transition-state theory on optB88-vdW//r²SCAN+rVV10 run on bare Mo(110), reaction Ru(tmm)(CO)3 → C7H5O3Ru* + H* (by C-H scission; Ru(tmm)(CO)3 = tricarbonyl(trimethylenemethane)ruthenium), 1.12 nm² cell, gas at 10 Pa (remark: r2SCAN+rVV10 missed its lab check on sticking probabilities; assumes that the H is carried off; the adsorbed molecule has a nearly broken bond; with estimated vibrations) finished: log10 of the net rate per site in s⁻¹, ignoring competing reactions (150 °C) = 4.2, log10 of the net rate per site in s⁻¹, ignoring competing reactions (250 °C) = 4.2, log10 of the net rate per site in s⁻¹, ignoring competing reactions (350 °C) = 4.1, log10 of the net rate per site in s⁻¹, ignoring competing reactions (450 °C) = 4.1
rev-vdW-DF2//r²SCAN+rVV10 run on a-Si3N4 with 4.3 NH2/nm² and 4.3 NH/nm², reaction Ru(dmbd)(CO)3 → RuC9H10O3(NH2)* (in which the surface's Si-N bond parts, with what it took from the surface in brackets; Ru(dmbd)(CO)3 = tricarbonyl(2,3-dimethylbutadiene)ruthenium) at a full inhibitor layer of acetic acid (bound by AcOH + NH2* → C2H3O2* + NH3; 4.3 per nm²), less one molecule per cell,, surface cell area 1.16 nm² (remark: not checked against measurements; an unconfirmed saddle; its edge-sharing tetrahedra may be unusually reactive; one patch of a glass that a learned potential made; the slab has a lower form) finished: transition-state energy (relative to the separated reactants) = 1.02 eV, activation barrier (from the adsorbed state) = 1.71 eV, shift of the transition-state energy by the inhibitor (inhibited less uninhibited surface, each at its best site) = 0.02 eV
PBEsol ΔSCF on r²SCAN+rVV10 geometries run on p(2×2) asymmetric-dimer reconstruction of clean Si(100), C atom (in C4H10Ga; bonded to 3 H and C; one of 2 alike) of reacted GaEt3 (split into C4H10Ga (on Si) and C2H5 (on Si)), coverage = 0.85/nm2 (remark: not checked against measurements; other products may be lower) finished: core-level C 1s binding-energy shift (relative to C bonded to 3 H and C in gaseous GaEt3) = -0.87 eV
harmonic transition-state theory on RPBE//rev-vdW-DF2 run on reaction Ni(EtCp)2* → Ni(cyclo[C(CHCH3)CHCHCHCH])(EtCp)* + H* on Ni(111) finished: log10 of the backward rate constant in s⁻¹ (300 °C, per site at unit coverages) = 6.3, log10 of the reaction probability per collision from the gas (300 °C) = -13.1
transition-state theory on r²SCAN+rVV10 run on clean TiN(100), reaction [C5H8O2]H* + RuO4 → [C5H8O2]ORuO2(OH)* at a full inhibitor layer of pivalic acid (bound by tBuCOOH → C5H9O2* + ½ H2; 3.9 per nm²), 1.78 nm² supercell, gas pressure 10 Pa (remark: not checked against measurements; an unconfirmed saddle; each molecule is taken to wait as the bound ion; its electronic state is in doubt; the adsorbed precursor is ionized, so this holds only at about one per cell; the reference layer relaxed to a lower form; with estimated vibrations) finished: log10 of the prefactor of the reaction from the adsorbed state in s⁻¹ (250 °C) = 11.7, log10 of the rate constant of the reaction from the adsorbed state in s⁻¹ (250 °C) = -3.1
r²SCAN on r²SCAN+rVV10 geometries run on Si28B24N54C8H10 model of amorphous SiBCN with 8 at.% hydrogen, reaction Si-N + NH3 → Si-NH2 + H-N of one molecule with one Si-N bond, at one 1.84 Å bond selected for low transition-state and product energies, attacked Si coordinated by 4 N, leaving N by 3 Si, Si–N–Si angles of 108° and 129° to the breaking bond (remark: barely checked against measurements; the glass is a bond-switching model; this glass's gap and easiest reactions may be those of defects; probably about 0.2 eV too low, to judge by coupled cluster on molecules) finished: transition-state energy (relative to the free gas and the empty glass) = -0.49 eV, activation barrier (from the molecule's lowest state beside the bond) = 0.64 eV
LDA run on t-phase ZrO2 (P42/nmc) with 6.25% Cr (cation-site basis) and 1.56% compensating O vacancies (O-site basis), fully relaxed Zr30Cr2O63 supercell, one special quasi-random structure (remark: not checked against measurements) finished: mean optical permittivity = 5.68
PBE0-D3(BJ)//ωB97X-D3(BJ) run on the gas-phase ligand exchange AlF3 + AlH3 → AlHF2 + AlH2F (remark: not checked against measurements) finished: reaction enthalpy at 298 K = -23.1 kJ/mol
LAK on r²SCAN geometries run on amorphous InGaZnO4 quenched at 3 K/ps, metal atom (of those within 4 Å) whose 1s level changes most at an O vacancy (charge +2) (remark: such values missed their lab check, which had only other elements; a learned potential made the glass; some sites include a lasting rearrangement of the glass) finished: size of the quadrupole coupling C_Q of ¹¹⁵In (mean over 11 sites where that is In) = 257 MHz, size of the quadrupole coupling C_Q of ¹¹⁵In (lowest of 11 sites where that is In) = 92 MHz, size of the quadrupole coupling C_Q of ¹¹⁵In (highest of 11 sites where that is In) = 469 MHz, scatter (1σ) of the size of the quadrupole coupling C_Q of ¹¹⁵In (over 11 sites where that is In) = 110 MHz, size of the quadrupole coupling C_Q of ¹¹⁵In (mean over the 3 sites where it's bonded to 4 O) = 249 MHz, size of the quadrupole coupling C_Q of ¹¹⁵In (mean over the 6 sites where it's bonded to 5 O) = 257 MHz
r2SCAN run on wurtzite AlN with Li on 8.33% of the cation sites and V on 8.33% of the cation sites, stress-free, one quasi-random Al40Li4V4N48 cell (remark: the same calculation in HSE06 missed its lab check; only r2SCAN+rVV10 found the lowest electronic state) finished: calculated band gap (counting any defect levels) = 0.07 eV
PW6B95-D3(BJ)//ωB97X-D3(BJ) run on the gas-phase protolysis RhCp(CO)2 + CH3OH → Rh(CH3O)(CO)2 + CpH (remark: the same calculation in ωB97M-V missed its lab check on activation energies; the saddle lies below the separated products) finished: activation enthalpy at 298 K (from separated reactants, singlet path) = 109.4 kJ/mol
HSE06-D3//r²SCAN+rVV10 run on CO/α-cristobalite SiO2(101) with 4.9 Si–CH3 nm⁻², coverage 0.61 per nm², reacted: C2H3O (with CH3 from the surface, on Si) (remark: not checked against measurements; other products may be lower) finished: reactive adsorption energy from the gas (negative if exothermic) = -0.17 eV
HSE06 + a hydrogenic model with r²SCAN's band mass run on In4AsP3 (P-43m), Zn(i), chemically ordered alloy (remark: a lower state may be missing; not converged with the cell's size; this method missed its lab check) finished: transition level above valence band (+1/0) = 1.15 eV, transition level below conduction band (+1/0) = 0.00 eV
RPBE at r²SCAN's lattice run on monoclinic HfO2 (P21/c), C on O's site next to Si on Hf's site, charge +4, at a 3-fold site of O, C1 symmetry, local vibrational mode: the highest of 3, mainly a stretch of O-C (remark: its lab check passed, but had no case like this) finished: harmonic wavenumber = 1489 cm-1
r²SCAN+rVV10 run on bare Co(0001), reaction Hf(NMe2)4 → Hf(NMe2)3* + NMe2* (Hf(NMe2)4 = tetrakis(dimethylamido)hafnium) at a full inhibitor layer of bis(dimethylamino)dimethylsilane (bound by SiMe2(NMe2)2 → SiC6H17N2* + ½ H2; 0.7 per nm²), 1.47 nm² cell (remark: not checked against measurements; the inhibitors move aside, over an unknown barrier) finished: reaction energy (from the separated reactants to the adsorbed products) = -2.34 eV
B3LYP-D4/C-PCM run on the first intermediate in the aqueous cleavage of the Ge-O bond of Ge(GeH3)3-OH (a cluster model of germanium) by HF2⁻, 3 further explicit waters, etchant at 1 mol/L, associative path; at this point: adduct finished: Ge-O distance (bond to the leaving group) = 2.522 Å, Ge-F distance (new bond) = 1.902 Å, angle between the new bond and the bond to the leaving group = 177 degrees
r2SCAN run on InN (P63mc), threading screw (c-type) dislocation, Burgers vector [0001], line along [0001], lowest core structure found, dipole array with cores 20 Å apart (remark: not checked against measurements; the cell has little or no gap, so it may not be converged; a split core, whose energy depends on the cell) finished: core energy (core radius b) = 1.684 eV/Å, line energy (core and elastic parts) = 2.264 eV/Å
RPBE run on Al/Cu(111) (single adatom) (remark: the same calculation in r2SCAN+rVV10 missed its lab check on barriers) finished: hopping diffusion barrier in the easiest direction = 0.044 eV
RPBE run on interfacial Cl at coincident Rh(111)/TiN(001), interfacial solute density of one atom per 1.00 nm², 16:11 surface cells in coincidence at 4.3°, TiN side strained by 2.4% and -0.8% (remark: the same calculation in r2SCAN missed its lab check; an idealized interface, with no sites tried inside the TiN) finished: Rice-Wang change in the work of separation per solute atom (negative if embrittling) (solute on the TiN fracture surface) = -3.54 eV
HISS run on oxygen vacancy (V_O) close to the interface between amorphous HfO2 and amorphous In2O3, a-In2O3 side, 0.5 Å from interface 2, local coordination 1 Hf + 2 In, Fermi level at the valence band maximum of a-In2O3, O2 molecule reference (remark: one site in one model; not checked against measurements) finished: formation energy (charge +1) = 0.99 eV, formation energy (charge 0) = 4.00 eV
binary-encounter-Bethe (BEB) theory on Hartree-Fock orbitals with an ωB97M-V threshold run on gaseous CF3Br, name: bromotrifluoromethane (remark: not checked against measurements) finished: peak total electron-impact ionization cross section = 7.62 Å², electron energy at the peak of the ionization cross section = 95 eV
r²SCAN+rVV10 run on near-interface Si dangling bond with three C back-bonds at Al2O3/4H-SiC(0001), 0.8 Å into the 4H-SiC from interface 1, the Si face, (0001), of 4H-SiC against Al2O3, total charge 0, reaction: Si• + H2O → Si-OH + H (remark: one path at one site in one model; an end point may not be fully relaxed; not checked against measurements) finished: energy of the initial state relative to the neutral dangling bond alone and H2O in the gas = -0.42 eV
harmonic transition-state theory on optB88-vdW//rev-vdW-DF2 run on elementary step SiH3OC(CH3)(CHC(CH3)(O))(ads) → acac(ads) + SiH3(ads) on the Rh(211) surface, acac: acetylacetonate (remark: the same calculation in rev-vdW-DF2 missed its lab check on barriers; the path may rise further; it probably has a faster way to split; only an estimate, as no saddle converged; further bonds break past the saddle) finished: log10 of the reaction probability per collision from the gas (300 °C) = 0.0
r2SCAN run on elemental ruthenium (P63/mmc), Al_Ru–Al_Ru defect pair, 96 atoms in the defect-free supercell (remark: not checked against measurements; the interaction reaches far, so further shells and periodic images may matter; only an order of magnitude, with no vibrational entropy) finished: log10 of the equilibrium pairing constant (the pairs' concentration over the product of the lone atoms', all per host atom, in dilute solution at 100 °C) = 2.2, log10 of the equilibrium pairing constant (the pairs' concentration over the product of the lone atoms', all per host atom, in dilute solution at 400 °C) = 1.6